Calculated properties

Pa2Ru4ZnSn (P4/mmm) was studied in r²SCAN, where its net spin moment equals 0.00 Bohr magnetons per atom.